Simulation summary

Ba2AuNiSb2 (P-6m2) / HSE06 hybrid DFT / lowest ω_opt(Γ) (< 0 if imaginary) 42.78 1/cm
orthorhombic CsInTe (Cmcm) / PET-OMat-S (machine-learned potential) / lowest ω_opt(Γ) (< 0 if imaginary) 33.77 1/cm